Simulation summary

DFT (LDA) run on nickel(II) bromide (R-3m), two-dimensional crystal, thickness 1 layer finished: ionization potential = 6.05 eV
DFT-PBE run on (110)-oriented InGaAlP3 surface (C2221), t_film = 15.9 Å finished: ionization potential = 5.22 eV
DFT-PBE run on TiGeSi2N4O2 (P1) (remark: doubtful) finished: mean electron effective mass = 2.16 electron masses
DFT-PBEsol run on ordered Hf0.5Ti0.5O2 (P2/c) finished: shortest distance between two atoms = 1.915 Å
SevenNet-l3i5 (machine-learned potential) run on (100)-oriented orthorhombic magnesium silicon nitride surface, t_film = 5.3 Å finished: surface energy = 1.78 J/m²
DFT (LDA) run on alpha-titanium(III) chloride (R-3) finished: density of states within about 0.2 eV of the Fermi level = 0.596 states/eV per atom, spin polarisation near the Fermi level = 95.73 %, largest spin moment on one atom = 0.992 μB
PET-OMat-S (machine-learned potential) run on (110)-oriented zinc-blende gallium(III) nitride surface, t_film = 11.3 Å finished: surface energy = 1.74 J/m²
DFT-PBEsol run on ordered Mg0.5Cd0.25Zn0.25O (P3m1), point defect V(Mg)× (site 2 of 2), 32 atoms per supercell, pure elements as reference finished: formation energy = 8.51 eV
HSE06@PBE run on (11-20)-oriented ordered CdSe0.5Te0.5 surface (P3m1), t_film = 13.3 Å finished: calculated band gap = 1.81 eV
DFT-r2SCAN run on Ge3Si (R3m), (11-20) surface, 7.9 Å film, hydrogen-capped finished: surface energy relative to the bulk and H2 molecules = 0.288 J/m²
DFT-PBEsol run on In2AlSb2As (Imm2), (100) surface, 4.4 Å film finished: mean distance to the nearest neighbour = 2.560 Å, distance between the film's outermost nuclei = 2.951 Å, shortest distance between two atoms = 2.401 Å
DFT-PBE run on Hf3ZrN4 (Pm-3m), Ta substituting for Zr, 1 in 4 finished: lattice constant a = 4.538 Å, mean distance from the doped site to its 6 nearest neighbours = 2.242 Å, change in volume per atom = -0.789 %
WC run on ordered NbS0.5Te1.25Se0.25, two-dimensional crystal finished: work function = 5.10 eV
DFT (LDA) run on CoAl (R-3m) finished: net magnetic moment = 0.36 μB per atom
DFT-HSE06 run on Ba2CoO4 (Pnma), point defect Pt(Co), 1 in every 4 substituted (remark: not the ground state) finished: calculated gap between filled and empty levels = 0.000 eV, net spin moment of the cell = 13 μB, largest spin moment on one atom = 3.039 μB
rev-vdW-DF2 run on TaWS4 (Cm), two-dimensional crystal, thickness 1 layer finished: density of states within about 0.2 eV of the Fermi level = 0.417 states/eV per atom